Zr2Br3Cl3 (space group No. 189) was studied in HSE06+D3(BJ), where its calculated widest gap near the Fermi level equals 1.473 eV and its calculated gap between filled and empty levels equals 1.073 eV.
Within PET-MAD-S 1.6 (machine-learned potential), LaCN2F (space group No. 63) is found to have a volume of 13 Å³/atom.
Ru4Ir intermetallic (space group No. 166) was studied in DFT (PBEsol), where its density of states within about 0.4 eV of the Fermi level equals 0.981 states/eV per atom.
A (001) film of AuIn (about 13 Å thick, with Pd for the outermost In) was studied in HISS+SOC (remark: doubtful), where its density of states within about 0.2 eV of the Fermi level equals 0.224 states/eV per atom.
A neutral Se-on-Sc antisite defect (Se_Sc) (site 2 of 3) in Sc5AsSe4 (space group No. 71) (30-atom cell, from the pure elements) was studied in HSE06 hybrid DFT (remark: doubtful: it includes the strain energy of another functional's geometry), where its defect formation energy equals 1.4 eV.
Within r2SCAN meta-GGA, the (100) surface plane of tantalum tungsten carbide Ta4WC5 (space group No. 12) (13.5 Å film) is found to have a density of states within about 0.2 eV of the Fermi level of 0.409 states/eV per atom.
Within DFT-LDA, Rb substituting for K (site 2 of 2) in K2PbHgCl6 (space group R3) (1 in 6) (remark: doubtful: it includes the strain energy of another functional's geometry) is found to have a substitution energy of 0.0 eV.
Within AM05, a neutral Al-on-Ta antisite defect (Al_Ta) in TaIrCoAl intermetallic (space group No. 99) (32-atom cell) is found to have a density of states within about 0.4 eV of the Fermi level of 0.641 states/eV per atom.
ScAl2Si (space group I-4m2) was studied in DFT (PBEsol), where its elastic Debye temperature equals 635.9 K.
Within DFT (PBEsol), Mn6Fe3Co2Ge (space group Cmmm) is found to have an energy of formation of 0.0 eV/atom.
A Mn-for-Cu substitution (Mn_Cu) in CuIn3As2Te2 (space group No. 115) (1 in 4) was studied in HSE06+SOC, where its net spin moment of the cell equals 5.984 μB, its largest spin moment on one atom equals 4.416 μB and its largest orbital moment on one atom, in size equals 0.018 μB.
Within PBEsol+D3(BJ), In2Al2PAs3 (space group No. 115) is found to have a calculated widest gap near the Fermi level of 0.925 eV and a calculated gap between filled and empty levels of 0.925 eV.